formula, symmetry, system, functional, remark, result
Ho₂Hg, I4/mmm, -, rev-vdW-DF2, 4f moments left out, largest atomic moment 0.20 μB; magnetisation 0.13 T; size of the spin polarisation at Fermi level 21 %; lead of parallel spins over the best other order 8 meV per magnetic atom
SnGeTe₃(101̄3) surface, P3̄1m, -, r2SCAN+rVV10, -, surface energy 0.3 J/m2
La₂Ti₂O₇ (lanthanum dititanate), C2/m, -, DFT (r2SCAN), -, energy of formation -3.6 eV/atom
MnCoP, Pnma, -, "r2SCAN, for the best-conducting or the mean polarisation", above a zero of ε1 at 0.29 eV that is too damped to count, energy of the lowest plasmon for the best-conducting or the mean polarisation 22.19 eV
MgZn₃Se₄(100) surface, P4̄3m, -, r2SCAN+rVV10, -, surface energy 0.7 J/m2
ScHf5, P-62m, -, DFT (r2SCAN), -, density 11.51 g/cm³; energy above competing phases -3 meV/atom; cohesive energy 5.98 eV/atom; states at Fermi level 0.60 per eV per atom
Y₂GeP, Cmcm, -, DFT (r2SCAN), -, energy of formation -1.4 eV/atom
Al₂SbP, I4̄2d, -, DFT (r2SCAN), -, density 3.49 g/cm³; energy above competing phases 39 meV/atom; cohesive energy 3.75 eV/atom
FeSbO₄ (iron(III) antimonate), Cmmm, -, PBEsol+DMFT at 600 K with no U on the anions, -, photon energy at which an insulator's absorption reaches 5 per μm by DMFT 2.7 eV; absorption coefficient at 633 nm by DMFT 1.7 per μm; reflectance at 633 nm by DMFT 15 %; gap of the paramagnet in DMFT's optics 0.8 eV; solar absorptance of an insulator's 200 nm film by DMFT 27 %
ZnGa₂GeN₄, I4̄2m, -, r2SCAN+rVV10, -, largest acousto-optic figure of merit for longitudinal sound 4.27 10⁻¹⁵ s³/kg; largest Brillouin figure n⁷p²/ρv 148.1 10⁻⁹ m² s/kg; change of the mean refractive index with pressure -4.78 10⁻³ per GPa; largest stress-optic coefficient 5.10 per TPa
MgHgZn₂Te₄, I4̄2m, -, r2SCAN+rVV10, -, shear modulus 18 GPa; Young's modulus 47 GPa
Ba₂PtAl, Amm2, -, DFT (r2SCAN), -, net moment 0.0 μB/atom
Sr₆HfSe₈, Fm3̄m, "temperature: 300, grain: 20, mass of: Se, mass: 35.0", "Boltzmann equation in r2SCAN, with Se's mass set to 35", -, "share of the lattice thermal conductivity that is tunnelling between modes at 300 K by the Boltzmann equation in r2SCAN, with one element's mass changed 5.10 %; share of the heat-carrying phonons' scattering that is by four-phonon collisions at 300 K by the Boltzmann equation in r2SCAN, with one element's mass changed 6.1 %; free path beyond which half of the heat is carried at 300 K by the Boltzmann equation in r2SCAN, with one element's mass changed 61.3 nm; lattice thermal conductivity along a at 300 K by the Boltzmann equation in r2SCAN, with one element's mass changed 3.61 W/(m K); lattice thermal conductivity along b at 300 K by the Boltzmann equation in r2SCAN, with one element's mass changed 3.61 W/(m K); lattice thermal conductivity along c at 300 K by the Boltzmann equation in r2SCAN, with one element's mass changed 3.61 W/(m K)"
Ca₄RhIn, P1̄, spin-orbit: if heavy, DFT (r2SCAN), -, "logarithmic mean energy of the phonons that couple in r2SCAN, with any correction for spin-orbit coupling 7.9 meV; product of λ and the phonons' mean square energy 31.5 meV²"
Pb₂P₂S₆ (lead hexathiohypodiphosphate), P2₁/c, -, r2SCAN+rVV10, -, volume 23 Å³/atom
Cu₃VO₄ (copper(I) vanadate), I4̄2m, -, r2SCAN+U, -, net moment 0.0 μB/atom